Simulation summary

crystal, symmetry, case, lab value, method, remark, result
hcp zirconium, -, at 3 GPa, "Zr (P63/mmc) at ambient pressure: shear modulus 35.8 GPa (polycrystal), Young's modulus 96.5 GPa (297 K, crystal bar); Zr (hexagonal, P63/mmc) at ambient pressure: C11 143.5 GPa (single crystal, 298 K), C12 73 GPa (single crystal, 298 K)", GGA-PBEsol, -, "near-Fermi-level density of states (DOS, window half-width ≈ 0.2 eV) 1.012 states/eV per atom; Fermi velocity averaged over the Fermi surface 3.442 10⁵ m/s; Hill shear modulus 29.99 GPa; Young's modulus (Voigt–Reuss–Hill average) 82.36 GPa; elastic stiffness c11 150.7 GPa; elastic stiffness c12 80.45 GPa"
PbMg2N2, P-3m1, on the lattice of CaMg2N2, -, r2SCAN meta-GGA, without LO-TO splitting, highest optical phonon frequency at Γ 537 cm^-1
calcite calcium carbonate, -, -, "thermal conductivity 3.4 W/(m K) (calcite), thermal conductivity 4.51 W/(m K) (calcite, single crystal, in the basal plane, 273 K), thermal conductivity 5.5 W/(m K) (calcite, along c, 273 K)", PET-OMAD-S (machine-learned potential), -, average lattice thermal conductivity at room temperature 3.058 W/(m·K); phonon thermal conductivity perpendicular to the c-axis at room temperature 2.967 W/(m·K); κL along the c axis at room temperature 3.240 W/(m·K); isotropic average of the lattice thermal conductivity tensor at room temperature in the absence of isotopic disorder 3.072 W/(m·K)
delafossite CuInO2, R-3m, at 6 GPa, -, PET-OMAD-S (machine-learned potential), -, average lattice thermal conductivity at room temperature 10.78 W/(m·K); phonon thermal conductivity perpendicular to the c-axis at room temperature 10.30 W/(m·K); κL along the c axis at room temperature 11.72 W/(m·K); isotropic average of the lattice thermal conductivity tensor at room temperature in the absence of isotopic disorder 10.85 W/(m·K)